Q: What does RPBE//rev-vdW-DF2 give for the reaction SiHN(CH3)2* → SiN(CH3)2* + H* on Si-terminated IrSi(011) (axes b < a < c) (remark: not checked against measurements)?
A: The reaction energy with each species adsorbed separately is 0.50 eV.

Task: estimate the r2SCAN+rVV10 result for the reaction Si2H6(g) → Si2H5* + H* (dissociative adsorption; Si2H5 goes to the Ge atom and H to the Si atom) at the two atoms of one dimer (bare Si and bare Ge) on unpassivated, adsorbate-free Si(001) surface, 2×1 (2.36 nm² cell) (remark: not checked against measurements).
Answer: adsorption energy of the reactant before it reacts (negative values mean binding) -0.69 eV and reaction energy from separated reactants to product -2.23 eV

Q: What does ωB97M-V/SMD//B3LYP-D4 with 12 explicit outer waters give for the aqueous equilibrium [Co(H2O)6]²⁺ + CHO2⁻ ⇌ [Co(CHO2)(H2O)5]⁺ + H2O (ligand, in any protonation state: formate) (remark: this method missed its lab check; the method's mean absolute error on like measurements is 1.8 log units)?
A: The log stability constant (log₁₀ K) at 25 °C is 3.0 and the standard reaction Gibbs energy at 25 °C is -16.9 kJ mol⁻¹.

Q: What does GGA-PBEsol give for diffusion of the Al vacancy in bulk corundum Al2O3 (charge -3) (remark: not checked against measurements; no finite-size charge correction)?
A: The migration energy (Em) is 2.13 eV.